Computed values

Formula  Symmetry  System  Method  Remark  Density of states within about 0.4 eV of the Fermi energy [states/eV per atom]
Ba2Pd3In  R-3m  neutral Pd-on-In antisite, 24-atom cell  vdW-DF3-opt1  -  0.421
PdZn2F6  No. 162  -  SG4  doubtful: a missing or small moment may come from starting with too little spin, or none  0.563
Zr3Ta2Ti3Si8  No. 6  neutral vacancy on the Zr sublattice (V_Zr) (site 2 of 3), periodic cell with 32 atoms  HSE12s  -  0.346
Mg3YPd4  No. 123  -  HSE  -  0.302
HfTi9Ge6  P312  neutral Ti vacancy (site 4 of 4), 32-atom cell  optPBE-vdW  -  0.801
Ba2Au3SnSb4  No. 21  Sr on the Ba site (Sr_Ba), sublattice concentration 1/6  r²SCAN  -  0.304
Hf3S4Te2  P3m1  Nb substituting for Hf (site 2 of 3), 1 in 12  r2SCAN+D3(BJ)  -  0.267
Nb12PtSn3  No. 47  -  TM  -  1.031